## As-doped Σ5 (310)[001] symmetric tilt grain boundary of bcc Mo, areal solute density 1/0.78 nm⁻²
DFT-r2SCAN results
remark: only its sign was checked against measurements
Rice-Wang change in work of separation per solute atom, solute left in its as-cleaved position (negative if embrittling): -2.11 eV
W_sep(segregated) − W_sep(clean), as-cleaved solute position: -0.43 J/m^2